Simulation summary

| Formula | Symmetry | Functional | Result |
|---|---|---|---|
| Sc4N2Se3 | #12 | PET-OMAD-S (machine-learned potential) | shear modulus (Hill average) 50.16 GPa; Young's modulus (Hill average) 125.4 GPa; Poisson's ratio (Hill average) 0.250; longitudinal speed of sound in a polycrystal 5.833 km/s; transverse speed of sound in a polycrystal 3.366 km/s; elastic Debye temperature 420.4 K |
| InGaS2Se | #8 | DFT (PBEsol) | shear modulus (Hill average) 15.08 GPa; Young's modulus (Hill average) 38.48 GPa; Poisson's ratio (Hill average) 0.276; longitudinal speed of sound in a polycrystal 3.300 km/s; transverse speed of sound in a polycrystal 1.835 km/s |
| RbIrTe2 | #166 | DFT (PBEsol) | shear modulus (Hill average) 26.82 GPa; Young's modulus (Hill average) 68.05 GPa; elastic constant C11 119.7 GPa; elastic constant C12 36.52 GPa; elastic constant C13 28.45 GPa |
| TiAuAl2 | #123 | PET-OMat-S (machine-learned potential) | shear modulus (Hill average) 62.57 GPa; Young's modulus (Hill average) 160.2 GPa; elastic constant C11 195.8 GPa; elastic constant C12 86.52 GPa; elastic constant C13 86.43 GPa; elastic constant C33 182.6 GPa |
| Al2SiS | #122 | MACE-MPA-0 (machine-learned potential) | shear modulus (Hill average) 25.34 GPa; Young's modulus (Hill average) 68.57 GPa; elastic constant C11 95.22 GPa; elastic constant C12 72.07 GPa; elastic constant C13 64.47 GPa; elastic constant C33 107.6 GPa |
| Ag2In2S3Te | C2 | SevenNet-0 (machine-learned potential) | shear modulus (Hill average) 11.05 GPa; Young's modulus (Hill average) 30.53 GPa; Poisson's ratio (Hill average) 0.382 |
| Cs2IBr3 | #8 | CAM-B3LYP | shear modulus (Hill average) 2.09 GPa; Young's modulus (Hill average) 5.65 GPa; highest zone-centre vibration of the computed cell 211.4 cm⁻¹; Poisson's ratio (Hill average) 0.349; longitudinal speed of sound in a polycrystal 1.659 km/s; transverse speed of sound in a polycrystal 0.799 km/s |
| HfZrPt2GaBi | #82 | PET-OMAD-S (machine-learned potential) | shear modulus (Hill average) 59.38 GPa; Young's modulus (Hill average) 155.7 GPa; highest zone-centre vibration of the computed cell 225.0 cm⁻¹; energy of mixing from Zr2Pt2GaBi and Hf2Pt2GaBi in the I-42d structure -0.365 meV/atom; Poisson's ratio (Hill average) 0.311; longitudinal speed of sound in a polycrystal 4.161 km/s |
| Y3Pt2AuZn3 | #189 | MACE-MPA-0 (machine-learned potential) | shear modulus (Hill average) 32.69 GPa; Young's modulus (Hill average) 87.18 GPa; elastic constant C11 123.3 GPa; elastic constant C12 61.70 GPa; elastic constant C13 74.51 GPa; elastic constant C33 116.5 GPa |
| Pb2CdSTe2 | P-3m1 | DFT (PBEsol) | shear modulus (Hill average) 21.27 GPa; Young's modulus (Hill average) 56.32 GPa; elastic constant C11 83.04 GPa; elastic constant C12 38.97 GPa; elastic constant C13 41.62 GPa |
| HfTiZrS3Se3 | R3 | PET-OMat-S+D3(BJ) (machine-learned potential) | shear modulus (Hill average) 27.81 GPa; Young's modulus (Hill average) 68.04 GPa; elastic constant C11 121.3 GPa; elastic constant C12 28.34 GPa; elastic constant C13 13.88 GPa; elastic constant C33 50.78 GPa |
| YAgIn5 | #123 | PET-OMAD-S (machine-learned potential) | shear modulus (Hill average) 15.57 GPa; Young's modulus (Hill average) 42.85 GPa; elastic constant C11 80.08 GPa; elastic constant C12 36.50 GPa; elastic constant C13 52.90 GPa; elastic constant C33 78.53 GPa |